Crystal  Symmetry  Case  Theory  Result
trigonal SnGe2Se2Te  P3m1, #156  Bi-for-Ge substitution (Bi_Ge) (site 2 of 4), substitution level 1/12  GGA-PBEsol  ΔE_sub 0.35 eV
monoclinic calcium lead bromide Ca2PbBr6  C2/m, #12  isolated sheet, 2 layers thick  r2SCAN+D3(BJ)  E_vac − E_VBM 7.26 eV
monoclinic Ga3NPSb  C2, #5  Se-for-Sb substitution (Se_Sb), substitution level 1/5  r2SCAN+SOC  ΔE_sub -1.41 eV
cubic Pd-Ga compound PdGa  P213, #198  (001) facet, d_slab = 9.8 Å  r²SCAN  DOS within ~0.2 eV of E_F 0.288 states/eV per atom
orthorhombic Mn-Fe-Ga compound MnFeGa12  Amm2, #38  -  r²SCAN  DOS within ~0.4 eV of E_F 0.333 states/eV per atom
KAuCl2  P63/mmc  (11-20) surface, 9.9 Å film  MS1  electron affinity χ 2.21 eV
monoclinic calcium zirconium tin nitride Ca2ZrSnN4  P2/m, #10  In-for-Ca substitution (In_Ca) (site 2 of 2), substitution level 1/8  TM  calculated largest spacing between adjacent energy levels near the Fermi level 1.286 eV; calculated HOMO-LUMO gap 0.000 eV
monoclinic Rh-Cu compound Rh5Cu  C2/m, #12  (010) facet, d_slab = 5.6 Å  HSE  DOS within ~0.2 eV of E_F 0.895 states/eV per atom
tetragonal Y-Ta-Ir-Au compound Y7TaIr6Au2  I4/mmm, #139  middle impurity pair  GGA-PBEsol  DOS within ~0.4 eV of E_F 0.607 states/eV per atom
RbKLi2Se2  P4mm  -  r2SCAN+rVV10  calculated largest spacing between adjacent energy levels near the Fermi level 2.951 eV; calculated HOMO-LUMO gap 2.951 eV
rhombohedral Ba2AuO2Br  R-3m, #166  -  GGA-PBEsol  calculated bandgap 2.20 eV
monoclinic indium gallium telluride InGaTe3  C2, #5  -  HSE  calculated smallest valence-to-conduction band gap at the same k-point 1.140 eV